DFT results

Within r²SCAN, F2Fe2OSe2Sr2 (I4/mmm, tetragonal) is found to have an energy separation to the next valence band of the same spin of 0.19 eV.
Ag2MnSnTe4 (I-42m, tetragonal) was studied in r2SCAN+rVV10, where its energy separation to the next valence band of the same spin equals 0.01 eV.
Within r2SCAN+U+rVV10, MnPdCl6 (P-31m) is found to have an energy separation to the next valence band of the same spin of 0.00 eV.
Within r²SCAN, barium copper niobate (C2/m, monoclinic) is found to have an energy separation to the next valence band of the same spin of 0.47 eV.